Simulation summary

## tetragonal magnesium ruthenium germanide MgRuGe4 (space group I4/mcm, #140)
DFT (r2SCAN) results
abs. cross section per particle volume (small sphere in water, 400–700 nm): 9.7 μm²/μm³
abs. cross section per particle volume (small sphere in water, 700–1350 nm): 2.2 μm²/μm³

## monoclinic Ba-In-Sn compound Ba2In3Sn (space group Cm, #8)
DFT (r2SCAN) results
abs. cross section per particle volume (small sphere in water, 400–700 nm): 12 μm²/μm³
abs. cross section per particle volume (small sphere in water, 700–1350 nm): 4.9 μm²/μm³

## tetragonal barium zinc gallium silicide Ba2Zn4Ga3Si (space group P-4m2, #115)
DFT (r2SCAN) results
abs. cross section per particle volume (small sphere in water, 400–700 nm): 15 μm²/μm³
abs. cross section per particle volume (small sphere in water, 700–1350 nm): 6.9 μm²/μm³

## trigonal yttrium hafnium nitride Y2HfN3 (space group P-3m1, #164)
DFT (r2SCAN) results
abs. cross section per particle volume (small sphere in water, 400–700 nm): 15 μm²/μm³
abs. cross section per particle volume (small sphere in water, 700–1350 nm): 30 μm²/μm³

## trigonal titanium bismuth nitride Ti6Bi2N (space group P-3m1, #164)
DFT (r2SCAN) results
abs. cross section per particle volume (small sphere in water, 400–700 nm): 16 μm²/μm³
abs. cross section per particle volume (small sphere in water, 700–1350 nm): 5.3 μm²/μm³

## SrLa2Se3 (space group P-3m1)
r²SCAN+rVV10 results
abs. cross section per particle volume (small sphere in water, 400–700 nm): 18 μm²/μm³
abs. cross section per particle volume (small sphere in water, 700–1350 nm): 25 μm²/μm³

## orthorhombic Mg-Pt-Sn compound MgPt2Sn2 (space group Pmmn, #59)
DFT (r2SCAN) results
abs. cross section per particle volume (small sphere in water, 400–700 nm): 20 μm²/μm³
abs. cross section per particle volume (small sphere in water, 700–1350 nm): 4.8 μm²/μm³

## Mg6Ir2Au (space group P-3m1)
DFT (r2SCAN) results
abs. cross section per particle volume (small sphere in water, 400–700 nm): 18 μm²/μm³
abs. cross section per particle volume (small sphere in water, 700–1350 nm): 5.5 μm²/μm³

## SrSc2Ga4 (space group Immm)
DFT (r2SCAN) results
abs. cross section per particle volume (small sphere in water, 400–700 nm): 17 μm²/μm³
abs. cross section per particle volume (small sphere in water, 700–1350 nm): 6.6 μm²/μm³

## monoclinic P1 Sb1 Se2 Y4 (space group P2/m, #10)
r²SCAN+rVV10 results
abs. cross section per particle volume (small sphere in water, 400–700 nm): 12 μm²/μm³
abs. cross section per particle volume (small sphere in water, 700–1350 nm): 20 μm²/μm³

## Li6HgSn (space group R-3m)
DFT (r2SCAN) results
abs. cross section per particle volume (small sphere in water, 400–700 nm): 36 μm²/μm³
abs. cross section per particle volume (small sphere in water, 700–1350 nm): 5.5 μm²/μm³

## orthorhombic Ni-Ir-Ga compound Ni5Ir2Ga (space group Fmmm, #69)
DFT (r2SCAN) results
abs. cross section per particle volume (small sphere in water, 400–700 nm): 13 μm²/μm³
abs. cross section per particle volume (small sphere in water, 700–1350 nm): 3.2 μm²/μm³